(011̄2) face of α-AlF₃ after addition of one AlF₃ formula unit, reaction Al* + N2H4(g) → Al(N2H4)* at the added Al atom (originally bonded to 5 F), 1.92 nm² surface cell by rev-vdW-DF2//r2SCAN+rVV10 (remark: not checked against measurements; a state may be metastable) -> reaction energy of the ligand's uptake -2.09 eV
non-centrosymmetric orthorhombic Pca21 HfO₂ with Se on 6.25% of the anion positions, Hf₃₂O₆₀Se₄ periodic cell, no epitaxial constraint, relaxed lattice by r2SCAN+rVV10 (remark: not checked against measurements) -> polycrystalline bulk modulus in the Hill approximation 205 GPa, isotropic aggregate shear modulus, (G_V + G_R)/2 88 GPa
clean, distorted cubic TaN(100) surface, Cl atom (bonded to Ta) of intact adsorbed TaCl5, areal coverage of 0.65 per square nanometer by RPBE ΔSCF on r2SCAN+rVV10 geometries (remark: not checked against measurements; the thin slab distorts; the surface is metastable, as it has a lower form; the slab is probably too thin, so it may be 0.4 eV off; a charge-transfer final state, so the main line may lie higher) -> ΔE_B(Cl 2p3/2) + Φ(adsorbate-free surface), relative to the average over 5 Cl bonded to Ta in gaseous TaCl₅ -4.85 eV
monoclinic HfO₂ (space group P2₁/c, No. 14), W_{Hf}–Hᵢ center, charge 0, spin 1/2, about C1 symmetry, nucleus: W with 1 H at 1.64 Å and 7 O at 2.01 to 2.23 Å, part of the defect and with the most spin by HSE06 hybrid DFT (remark: transition-metal guests' couplings missed their lab check; much of the isotropic part may be the PAW potential's error; the PAW potential made test molecules' isotropic parts too large; the orbital term is left out, and may be large; the isotropic part lacks core polarization; in a test radical the isotropic part was over 25% off the all-electron value) -> ¹⁸³W hyperfine tensor principal value of smallest magnitude -164 MHz, ¹⁸³W A-tensor principal component with the second-largest absolute value -199 MHz, A(¹⁸³W) principal value (largest in magnitude) -280 MHz
transition state of the gas-phase protolysis WH2Cp2 + H2O2 → WH(OOH)Cp2 + H2, on the singlet surface by ωB97X-D3(BJ) -> absolute value of the imaginary frequency 868 1/cm, tungsten–hydrogen interatomic distance for the additional bond joining the reactants 2.43 Å, Mayer bond order of the additional W–H bond between the two reactants 0.14, q_Hirshfeld (first reactant fragment) 0.35 e
(0001) surface of cobalt carrying 1.2 F per nm² on the terrace, etch step *CoF + *F → CoF2(g) (the Co is an adatom, and takes F from the terrace), 0.84 nm² surface cell by r2SCAN+rVV10 (remark: the initial surface has a lower form; the open-shell product is less sure) -> ZPE correction to ΔE_r to the separated products -0.01 eV
the gas-phase abstraction Cu(P(CH3)3)(acac) + NH2 → Cu(P(CH2)(CH3)2)(acac) + NH3, acac: acetylacetonate by r2SCAN-D4//ωB97X-D3(BJ) (remark: the same calculation in ωB97M-V missed its lab check on activation energies; the saddle lies below the separated products) -> enthalpy of activation at 298 K (doublet pathway, from separated reactants) -45.3 kJ/mol
TiO₂(001) (anatase, hydroxylated, terminal OH at 4.7 nm⁻²), N atom (in C9H24N3Ti; bonded to 2 C and Ti; one of 3 alike) of the adsorbed product of the step O-H* + Ti(NEtMe)4 → O-Ti(NEtMe)3* + HNEtMe, areal coverage of 0.78 per square nanometer by PBEsol ΔSCF on r2SCAN+rVV10 geometries (remark: its lab check passed, but had no case like this; the real surface's full reconstruction is left out; the product may have lower forms) -> binding energy E_b of the nitrogen 1s level with respect to the vacuum level of the surface without adsorbates (calibrated to one measured line) 403.00 eV
Ni2Al3 (space group P-3m1), B trapped at a vacancy of Ni, B next to 8 Al and 3 Ni by r2SCAN meta-GGA (remark: rough, from a coarse k-mesh) -> V_rel -4.1 Å^3
reaction AlH(CH3)2* → AlH(CH3)* + CH3* on Al-terminated θ-CuAl2(001) precovered with 1.1 iPr-amd per nm², 1.83 nm² cell, iPr-amd: N,N'-diisopropylacetamidinate by r2SCAN+rVV10//rev-vdW-DF2 (remark: the same calculation in rev-vdW-DF2 missed its lab check on clean surfaces' barriers) -> transition-state energy relative to the adsorbed reactant 0.17 eV, reverse activation energy relative to the separately adsorbed products 0.15 eV, apparent activation energy relative to the gas-phase reactant -1.57 eV
Nb3Al (space group Pm-3n), free-standing 0.64 nm thick (111) film, 9 atomic layers, both faces Al-terminated by r2SCAN meta-GGA -> geometry-optimised interlayer separation (layers 1 and 2 from the top) 0.603 Å, geometry-optimised interlayer separation (layers 2 and 3 from the top) 0.798 Å, geometry-optimised interlayer separation (layers 3 and 4 from the top) 0.564 Å
wurtzite-structure GaN containing 16.7 at.% zinc and 16.7 at.% titanium relative to total cations, (0001) epitaxial film, biaxial strain of -2%, alloy modelled by one Ga₃₂Zn₈Ti₈N₄₈ SQS, spatially uniform P reversal passing through hexagonal BN-like layers by DFT-LDA (remark: the same calculation in r2SCAN+rVV10 missed its lab check; real films switch at far lower fields) -> intrinsic coercive field from max. dE/dP along the path, forward switching 41.3 MV/cm, intrinsic coercive field from max. dE/dP along the path, backward switching 40.6 MV/cm